Computed values

Rh(MeCp)(chd) adsorbed on Rh(211) precovered with 7.9 O per nm², 1.78 nm² cell, chd: 1,3-cyclohexadiene by rev-vdW-DF2 (remark: this method missed its lab check on clean surfaces; the layer rearranges into a higher form than its reference, and a lower one may exist; an adsorbate's ring lies on the surface, and has nearly left its metal; it binds differently on the clean surface) => change in adsorption energy from the clean surface (positive if weaker) 1.91 eV
Ir(MeCp)(cod) adsorbed on Ir(211) precovered with 1.1 (MeCp) per nm², 1.82 nm² cell, cod: 1,5-cyclooctadiene by r2SCAN+rVV10//rev-vdW-DF2 (remark: the same calculation in rev-vdW-DF2 missed its lab check on clean surfaces; an adsorbate's ring lies on the surface, and has nearly left its metal; it binds differently on the clean surface) => change in adsorption energy from the clean surface (positive if weaker) 0.72 eV
SiHI<sub>3</sub> adsorbate on delta-Ni<sub>2</sub>Si(100) indexed with b < a < c, Ni termination, precovered with PF<sub>3</sub> at 2.9 nm⁻², A = 1.05 nm² by optB88-vdW//rev-vdW-DF2 (remark: the same calculation in rev-vdW-DF2 missed its lab check on clean surfaces; the layer rearranges into a higher form than its reference, and a lower one may exist; an adsorbate has partly split; an adsorbed state may be short-lived; it may split as it lands) => change in adsorption energy from the clean surface (positive if weaker) -0.04 eV
Al(CH<sub>3</sub>)<sub>2</sub>Cl/RhAl(110) adsorption system (Al/Rh-terminated, 7.9 CH<sub>3</sub>/nm² preadsorbed), A = 1.01 nm² by optB88-vdW//rev-vdW-DF2 (remark: the same calculation in rev-vdW-DF2 missed its lab check on clean surfaces; it binds differently on the clean surface) => change in adsorption energy from the clean surface (positive if weaker) 0.86 eV
adsorbed SiH<sub>2</sub>I<sub>2</sub> on the Si-terminated (111) surface of C54-phase TiSi<sub>2</sub> at a N(CH<sub>3</sub>)<sub>2</sub> precoverage of 3.7 nm⁻², A = 1.36 nm² by optB88-vdW//rev-vdW-DF2 (remark: the same calculation in rev-vdW-DF2 missed its lab check on clean surfaces; it may split as it lands; a pose with a barely broken bond is lower; an adsorbed state may be short-lived; it binds differently on the clean surface) => change in adsorption energy from the clean surface (positive if weaker) -0.01 eV
atomic H adsorbed on Ni/Si-terminated NiSi(111) precovered with 1.9 Me-amd per nm², 1.54 nm² cell, Me-amd: N,N'-dimethylacetamidinate by RPBE//rev-vdW-DF2 (remark: the same calculation in rev-vdW-DF2 missed its lab check on clean surfaces; the search may have missed a lower arrangement of the layer; the clean surface's cell may differ in width) => change in adsorption energy from the clean surface (positive if weaker) 0.08 eV
SiH<sub>3</sub>SiHSiH<sub>3</sub> on the Si-terminated (110) surface of Mo<sub>3</sub>Si precovered with 14.8 F/nm², A = 1.35 nm² by optB88-vdW//rev-vdW-DF2 (remark: the same calculation in rev-vdW-DF2 missed its lab check on clean surfaces; the surface itself rearranges; the layer rearranges into a lower form than its reference; an adsorbate has partly split; may include a further rebuilding of the surface) => change in adsorption energy from the clean surface (positive if weaker) 1.99 eV
SiH<sub>3</sub>CH<sub>3</sub> on Si-terminated CoSi<sub>2</sub>(111) pre-covered with 4.0 Cp nm⁻², A = 1.49 nm² by r2SCAN+rVV10//rev-vdW-DF2 (remark: the same calculation in rev-vdW-DF2 missed its lab check on clean surfaces; the layer has a lower arrangement that the search missed; the clean surface's cell may differ in width) => change in adsorption energy from the clean surface (positive if weaker) -0.08 eV
adsorbed N(CH<sub>3</sub>)<sub>2</sub> on Mo(321) with preadsorbed C at 7.2 atoms/nm², A = 1.67 nm² by optB88-vdW//rev-vdW-DF2 (remark: the same calculation in rev-vdW-DF2 missed its lab check on clean surfaces; the surface itself rearranges; the clean surface's cell may differ in width) => change in adsorption energy from the clean surface (positive if weaker) -0.44 eV
MoI<sub>4</sub>/CH<sub>3</sub>-covered tetragonal MoSi<sub>2</sub>(112) (Si-terminated, 6.5 CH<sub>3</sub>/nm²), A = 1.24 nm² by rev-vdW-DF2 (remark: this method missed its lab check on clean surfaces; the surface itself rearranges; an adsorbed state may be short-lived; it may split as it lands; the layer has a lower arrangement that the search missed; may include a further rebuilding of the surface; it binds differently on the clean surface) => change in adsorption energy from the clean surface (positive if weaker) 2.95 eV
adsorbed AlH(CH<sub>3</sub>) on iPr-amd-precovered (1.2 nm⁻²) Al/Ni-terminated NiAl(110), 1.64 nm² cell, iPr-amd: N,N'-diisopropylacetamidinate by r2SCAN+rVV10//rev-vdW-DF2 (remark: the same calculation in rev-vdW-DF2 missed its lab check on clean surfaces; the clean surface's cell may differ in width) => change in adsorption energy from the clean surface (positive if weaker) -0.06 eV
H<sub>2</sub>O/Ru(10-15) with 1.8 EtCp nm⁻² preadsorbed, A = 1.69 nm² by RPBE//rev-vdW-DF2 (remark: the same calculation in rev-vdW-DF2 missed its lab check on clean surfaces; the clean surface's cell may differ in width) => change in adsorption energy from the clean surface (positive if weaker) 0.34 eV
Ti(CH3)Cl3 adsorbed on Al-terminated Al3Ti(110) precovered with 17.1 H per nm², 1.4 nm² cell by r2SCAN+rVV10//rev-vdW-DF2 (remark: the same calculation in rev-vdW-DF2 missed its lab check on clean surfaces; the search may have missed a lower arrangement of the layer; it binds differently on the clean surface) => change in adsorption energy from the clean surface (positive if weaker) 1.25 eV
SiCl<sub>4</sub> adsorbed on Si-terminated PtSi(011) (b < a < c) precovered with 17.7 Pt nm⁻², A = 1.58 nm² by RPBE//rev-vdW-DF2 (remark: the same calculation in rev-vdW-DF2 missed its lab check on clean surfaces; it binds differently on the clean surface) => change in adsorption energy from the clean surface (positive if weaker) 0.12 eV
AlH(CH3) adsorbed on Al-terminated θ-CuAl2(001) precovered with 1.1 iPr-amd per nm², 1.83 nm² cell, iPr-amd: N,N'-diisopropylacetamidinate by RPBE//rev-vdW-DF2 (remark: the same calculation in rev-vdW-DF2 missed its lab check on clean surfaces; the clean surface's cell may differ in width) => change in adsorption energy from the clean surface (positive if weaker) 0.29 eV
SiH<sub>3</sub>N(CH<sub>3</sub>)<sub>2</sub> on Co/Si-terminated CoSi(100) with 0.6 iPr-dad nm⁻² preadsorbed, 1.56 nm² cell, iPr-dad: 1,4-diisopropyl-1,4-diazabutadiene by rev-vdW-DF2 (remark: this method missed its lab check on clean surfaces; it may split as it lands; an adsorbed state may be short-lived; the clean surface's cell may differ in width) => change in adsorption energy from the clean surface (positive if weaker) 0.04 eV
Ru(CO)<sub>4</sub>* on CsCl-structured RuSi(110), Ru/Si-terminated, precovered with 14.4 Si nm⁻², A = 0.97 nm² by optB88-vdW//rev-vdW-DF2 (remark: the same calculation in rev-vdW-DF2 missed its lab check on clean surfaces; an adsorbed state may be short-lived; it may split as it lands) => change in adsorption energy from the clean surface (positive if weaker) 1.06 eV
SiHCl3 adsorbed on Si-terminated TaSi2(10-12) precovered with 15.7 F per nm², 1.53 nm² cell by rev-vdW-DF2 (remark: this method missed its lab check on clean surfaces; the surface itself rearranges; the layer rearranges into a lower form than its reference; an adsorbed state may be short-lived; the layer has a lower arrangement that the search missed; the search may have missed a lower arrangement of the layer; may include a further rebuilding of the surface) => change in adsorption energy from the clean surface (positive if weaker) 0.02 eV
AlH(CH<sub>3</sub>)<sub>2</sub>* on acac-precovered Al<sub>3</sub>Sc(111) (mixed Al–Sc termination, 2.5 acac ligands/nm²), 2.03 nm² cell, acac: acetylacetonate by RPBE//rev-vdW-DF2 (remark: the same calculation in rev-vdW-DF2 missed its lab check on clean surfaces; an adsorbed state may be short-lived; the clean surface's cell may differ in width) => change in adsorption energy from the clean surface (positive if weaker) 0.24 eV
AlH(CH3) adsorbed on Al-terminated RuAl(100) precovered with 1.9 chd per nm², 1.61 nm² cell, chd: 1,3-cyclohexadiene by optB88-vdW//rev-vdW-DF2 (remark: the same calculation in rev-vdW-DF2 missed its lab check on clean surfaces; the clean surface's cell may differ in width) => change in adsorption energy from the clean surface (positive if weaker) -0.13 eV